Simulation summary

N-decorated O vacancy near the interface of amorphous SiO$_{2}$ on amorphous InGaZnO$_{4}$ (2.2 Å deep in a-InGaZnO$_{4}$, measured from interface 2) was studied in TASK (remark: one site in one model; the glass itself may hold the carrier; the passivant doesn't stay bonded at the defect; includes a wider rearrangement of the stack; an unsure charge correction; the same calculation in HSE06 missed its lab check), where its thermodynamic charge-state transition energy (+5/+4) measured from the valence band top of amorphous InGaZnO$_{4}$ equals 0.26 eV and its thermodynamic charge-state transition energy (+4/0) measured from the valence band top of amorphous InGaZnO$_{4}$ equals 0.92 eV.